First-principles data

biaxially strained (−3.0%) clean Ge(001)-(2×1), neutral Si atom on Ge's site, periodic surface cell, 1.20 nm² | rev-vdW-DF2//r²SCAN+rVV10 (remark: r2SCAN+rVV10 missed its lab check) | surface-layer segregation energy, referenced to the ninth layer, negative if favourable: 0.22 eV | second-layer (first subsurface layer) segregation energy, referenced to the ninth layer, negative if favourable: 0.03 eV | layer-9-to-layer-3 segregation energy, inter-row position, negative values favour segregation: 0.01 eV | E<sub>seg</sub>(9→3), site below a dimer row, negative = favourable: -0.02 eV | energy change on moving the atom from the ninth to the fourth layer, between dimer rows: 0.04 eV | segregation energy to the 4th atomic layer from the 9th, under a dimer row (negative = energetically favored): -0.02 eV
clean Ge(001)-2x1, neutral In atom on Ge's site, periodic surface cell, 1.28 nm² | r²SCAN+rVV10 (remark: this method missed its lab check) | surface-layer segregation energy, referenced to the ninth layer, negative if favourable: -0.95 eV | second-layer (first subsurface layer) segregation energy, referenced to the ninth layer, negative if favourable: -0.33 eV | layer-9-to-layer-3 segregation energy, inter-row position, negative values favour segregation: -0.38 eV | energy change on moving the atom from the ninth to the fourth layer, between dimer rows: -0.21 eV | segregation energy to the 4th atomic layer from the 9th, under a dimer row (negative = energetically favored): -0.02 eV | segregation energy from the ninth to the sixth atomic layer, negative if favourable: -0.04 eV
clean Si(001)-2x1, neutral C atom on Si's site, periodic surface cell, 2.36 nm² | r²SCAN+rVV10 (remark: this method missed its lab check) | surface-layer segregation energy, referenced to the ninth layer, negative if favourable: -0.85 eV | second-layer (first subsurface layer) segregation energy, referenced to the ninth layer, negative if favourable: -0.19 eV | layer-9-to-layer-3 segregation energy, inter-row position, negative values favour segregation: 0.44 eV | E<sub>seg</sub>(9→3), site below a dimer row, negative = favourable: -0.70 eV | energy change on moving the atom from the ninth to the fourth layer, between dimer rows: 0.32 eV | segregation energy to the 4th atomic layer from the 9th, under a dimer row (negative = energetically favored): -0.66 eV
H-passivated Si(001)-(2×1) with +3.0% biaxial in-plane strain, neutral Sn atom on Si's site, periodic surface cell, 2.51 nm² | r²SCAN+rVV10 (remark: this method missed its lab check) | surface-layer segregation energy, referenced to the ninth layer, negative if favourable: -0.01 eV | second-layer (first subsurface layer) segregation energy, referenced to the ninth layer, negative if favourable: -0.19 eV | layer-9-to-layer-3 segregation energy, inter-row position, negative values favour segregation: -0.33 eV | E<sub>seg</sub>(9→3), site below a dimer row, negative = favourable: 0.15 eV | energy change on moving the atom from the ninth to the fourth layer, between dimer rows: -0.21 eV | segregation energy to the 4th atomic layer from the 9th, under a dimer row (negative = energetically favored): 0.18 eV